crystal; space group; method; result
YInBr6; C2; SCAN+rVV10; average electron effective mass 0.72 m₀
Os2AlInO8; P-1; DFT (PBEsol); K_0 227 GPa